When interstitial H near the interface of HfO2/SiO2 on Si0.75Ge0.25(001) strained to Si (0.7 Å into the amorphous SiO2 from interface 4, the lower (001) face of Si0.75Ge0.25 against SiO2, bonded to 1 O at charge +1, bonded to 1 Si at charge -1) is calculated with TASK (remark: one site in one model; one charge is only metastable; not converged with the cell's size; its depth differs with its charge; the same calculation in HSE06 missed its lab check), the Et − Ev (+1/-1), Si₀.₇₅Ge₀.₂₅ is -0.24 eV. We ran r2SCAN meta-GGA on a Si₂O≡Si• defect at the SiO₂/Si₀.₇₅Ge₀.₂₅(001) interface, Si₀.₇₅Ge₀.₂₅ pseudomorphic to Si (within Si₀.₇₅Ge₀.₂₅, 0.8 Å from interface no. 2) (remark: one site in one model; one charge is only metastable; the same calculation in HSE06 failed its lab check on Si and SiC) and found that its Et − Ev (0/-1), Si₀.₇₅Ge₀.₂₅ is 0.90 eV.